First-principles data

With r2SCAN, with a core hole, we obtain for Ni2Si in Pnma (element: Ni) a mean Ni 2p3/2 BE (with core hole) of 852.94 eV and a site-to-site spread in Ni 2p3/2 binding energy (max − min) of 0.22 eV.